First-principles data

Compound  Symmetry  Case  Theory  Result  experiment
Mg2Zn2SiN4  Pbca  -  DFT (r2SCAN)  crystal density 4.14 g/cm³; formation energy ΔE_cp relative to the most competing phases 50 meV per atom; crystal binding energy relative to isolated atoms 4.11 eV per atom  -
Sr2TeO5  I4/mcm  -  DFT (r2SCAN)  crystal density 5.00 g/cm³; formation energy ΔE_cp relative to the most competing phases 117 meV per atom; crystal binding energy relative to isolated atoms 4.73 eV per atom  -
TaCo4Ge4  P2_1  -  DFT (r2SCAN)  crystal density 9.41 g/cm³; formation energy ΔE_cp relative to the most competing phases 83 meV per atom; crystal binding energy relative to isolated atoms 4.85 eV per atom; electronic DOS g(E_F) 0.11 per eV per atom  -
Fe2CoCu  P4/mmm  -  DFT (r2SCAN)  crystal density 8.32 g/cm³; formation energy ΔE_cp relative to the most competing phases 154 meV per atom; crystal binding energy relative to isolated atoms 4.46 eV per atom; electronic DOS g(E_F) 0.53 per eV per atom  -
La3AgO5  P21/m  -  DFT (r2SCAN)  crystal density 6.45 g/cm³; crystal binding energy relative to isolated atoms 6.28 eV per atom  -
Mo11P  P-3m1  -  DFT (r2SCAN)  crystal density 9.87 g/cm³; crystal binding energy relative to isolated atoms 5.45 eV per atom; electronic DOS g(E_F) 0.57 per eV per atom  -
Ca3La2N4  C2/m  -  DFT (r2SCAN)  crystal density 4.70 g/cm³; formation energy ΔE_cp relative to the most competing phases 46 meV per atom; crystal binding energy relative to isolated atoms 4.86 eV per atom  -
AgGaSnO2  P-3  -  r2SCAN+rVV10  crystal density 7.16 g/cm³; formation energy ΔE_cp relative to the most competing phases 148 meV per atom; crystal binding energy relative to isolated atoms 4.29 eV per atom; electronic DOS g(E_F) 0.08 per eV per atom  -
TiO(CO3)  P2_12_12_1  -  r2SCAN+rVV10  crystal density 3.20 g/cm³; formation energy ΔE_cp relative to the most competing phases 36 meV per atom; crystal binding energy relative to isolated atoms 6.35 eV per atom  -
LaYMgO4  P4/nmm  -  DFT (r2SCAN)  crystal density 4.71 g/cm³; formation energy ΔE_cp relative to the most competing phases 348 meV per atom; crystal binding energy relative to isolated atoms 6.22 eV per atom  -
Sb2Po2Se  P-3m1  -  r2SCAN+D4  crystal density 7.52 g/cm³; formation energy ΔE_cp relative to the most competing phases -10 meV per atom; electronic DOS g(E_F) 0.00 per eV per atom  -
Mg2FeO2(BO3) ludwigite  -  -  r2SCAN+U  crystal density 3.78 g/cm³; formation energy ΔE_cp relative to the most competing phases -4 meV per atom  density = 3.6 g/cm³ (ludwigite)
InGaV2O6  Pna2_1  -  r2SCAN+U  crystal density 5.63 g/cm³; formation energy ΔE_cp relative to the most competing phases 26 meV per atom  -
Sc3MgPtP5  P3m1  -  r2SCAN+rVV10  crystal density 4.65 g/cm³; formation energy ΔE_cp relative to the most competing phases 165 meV per atom; crystal binding energy relative to isolated atoms 5.02 eV per atom; electronic DOS g(E_F) 0.24 per eV per atom  -
V4CrRh  Cmmm  -  DFT (r2SCAN)  crystal density 7.65 g/cm³; formation energy ΔE_cp relative to the most competing phases 28 meV per atom; crystal binding energy relative to isolated atoms 4.83 eV per atom; electronic DOS g(E_F) 0.53 per eV per atom  -
Sc2TiS4  Fd-3m  -  DFT (r2SCAN)  crystal density 2.90 g/cm³; crystal binding energy relative to isolated atoms 5.40 eV per atom  -
BiGaO3  R3c  -  optB86b-vdW  crystal density 8.86 g/cm³; formation energy ΔE_cp relative to the most competing phases 21 meV per atom  -
YSc5Fe10Be2  Imm2  -  DFT (r2SCAN)  crystal density 5.61 g/cm³; formation energy ΔE_cp relative to the most competing phases 75 meV per atom; crystal binding energy relative to isolated atoms 4.45 eV per atom; electronic DOS g(E_F) 0.54 per eV per atom  -
Ti7Ge  P-6m2  -  DFT (r2SCAN)  crystal density 5.03 g/cm³; formation energy ΔE_cp relative to the most competing phases 119 meV per atom; crystal binding energy relative to isolated atoms 4.72 eV per atom; electronic DOS g(E_F) 0.57 per eV per atom  -
AgTiVO5  P2_1/m  NM calculation  DFT (r2SCAN)  crystal density 4.70 g/cm³; crystal binding energy relative to isolated atoms 5.66 eV per atom  -
LiCu4AlO8  F-43m  -  r2SCAN+U  crystal density 5.12 g/cm³; formation energy ΔE_cp relative to the most competing phases 96 meV per atom  -
Zr3As  I4/mmm  -  DFT (r2SCAN)  crystal density 7.02 g/cm³; crystal binding energy relative to isolated atoms 5.39 eV per atom; electronic DOS g(E_F) 0.93 per eV per atom  -
Nb2MoO6  Pna2_1  -  DFT (r2SCAN)  crystal density 5.96 g/cm³; formation energy ΔE_cp relative to the most competing phases 24 meV per atom; crystal binding energy relative to isolated atoms 6.52 eV per atom  -
Pb2F3  Pca2_1  -  r2SCAN+rVV10  crystal density 8.48 g/cm³; formation energy ΔE_cp relative to the most competing phases 36 meV per atom; crystal binding energy relative to isolated atoms 4.07 eV per atom; electronic DOS g(E_F) 0.05 per eV per atom  -
HfNbNi2  P-1  -  DFT (r2SCAN)  crystal density 10.78 g/cm³; formation energy ΔE_cp relative to the most competing phases 49 meV per atom; crystal binding energy relative to isolated atoms 5.85 eV per atom; electronic DOS g(E_F) 0.76 per eV per atom  -
FeIn2Se3S  P1  -  r2SCAN+rVV10  crystal density 5.24 g/cm³; formation energy ΔE_cp relative to the most competing phases 12 meV per atom; crystal binding energy relative to isolated atoms 3.68 eV per atom; electronic DOS g(E_F) 0.04 per eV per atom  -
SnGe2Si  P-4m2  -  DFT (r2SCAN)  crystal density 4.90 g/cm³; formation energy ΔE_cp relative to the most competing phases 71 meV per atom; crystal binding energy relative to isolated atoms 3.85 eV per atom  -
Mo4RhB4  C2/m  -  DFT (r2SCAN)  crystal density 9.10 g/cm³; formation energy ΔE_cp relative to the most competing phases 22 meV per atom; crystal binding energy relative to isolated atoms 6.33 eV per atom; electronic DOS g(E_F) 0.47 per eV per atom  -
Y2Ge3N4  Imm2  -  DFT (r2SCAN)  crystal density 5.74 g/cm³; formation energy ΔE_cp relative to the most competing phases 191 meV per atom; crystal binding energy relative to isolated atoms 5.08 eV per atom; electronic DOS g(E_F) 0.15 per eV per atom  -
σ-nickel pyrophosphate  -  -  r2SCAN+U  crystal density 4.23 g/cm³; formation energy ΔE_cp relative to the most competing phases -14 meV per atom  Ni2P2O7 (β, C2/m): density = 4.1698 g/cm³ (single crystal, 853 K, X-ray density, high-temperature Weissenberg X-ray)
AlRuO3  P2_12_12  -  DFT (r2SCAN)  crystal density 6.33 g/cm³; formation energy ΔE_cp relative to the most competing phases 160 meV per atom; crystal binding energy relative to isolated atoms 5.71 eV per atom  -
Mo3B4O15  Pm  -  DFT (r2SCAN)  crystal density 3.46 g/cm³; formation energy ΔE_cp relative to the most competing phases 32 meV per atom; crystal binding energy relative to isolated atoms 6.08 eV per atom  -